Calculated properties

| Crystal | Space group | Method | Volume per atom [A^3/atom] |
|---|---|---|---|
| Zr3HfCN3 | I4mm | SG4 | 11.9 |
| CsN<sub>2</sub> | I4/mmm | WC | 24.1 |